PET-MAD-S 1.6 (machine-learned potential) predicts that GaInN2 (P4/mmm) has a bulk modulus of 215 GPa.
PET-MAD-S 1.6 (machine-learned potential) gives Ga6AsSb5 (Cm) a bulk modulus of 51 GPa.
DFT (PBEsol) predicts that rock-salt VC has a bulk modulus of 329 GPa.
DFT (PBEsol) gives B2 YRh (Pm-3m, #221) a bulk modulus of 122 GPa.
SevenNet-l3i5 (machine-learned potential) gives Fe3PbSn (R-3m, #166) a bulk modulus of 90 GPa.
PET-OMat-S (machine-learned potential) gives Pd9In2Sn (P-3m1, #164) a bulk modulus of 141 GPa.
In the lab, LaAl2 (Fd-3m) shows a bulk modulus of 69 GPa. PET-OMat-S (machine-learned potential) gives C15 LaAl2 a bulk modulus of 63 GPa.
PET-OMat-S (machine-learned potential) gives ZnSiPAs (R3m, #160) a bulk modulus of 68 GPa.
MACE-MPA-0 (machine-learned potential) gives KCo2Al9 (P6/mmm, #191) a bulk modulus of 71 GPa.
DFT (PBEsol) gives CaZrO2Se (P4/mmm) a bulk modulus of 110 GPa.
PET-OMat-S (machine-learned potential) predicts that HgCd2S2Se (P3m1, #156) has a bulk modulus of 49 GPa.
PET-OMat-S (machine-learned potential) predicts that CrAl5 (R-3c, #167) has a bulk modulus of 95 GPa.